| crystal | symmetry | system | theory | density of electronic states g(E) within roughly 0.4 eV on either side of the Fermi level [states/eV per atom] | near-EF spin polarization [%] | total magnetic moment per cell [μB] | maximum local spin moment [μB] |
|---|---|---|---|---|---|---|---|
| CrPt4Ni3 | C2/m | Li substituting for Ni (next to 4 Ni and 8 Pt), 1 in 12 | HSEsol | 0.312 | -17.38 | 28.08 | 3.144 |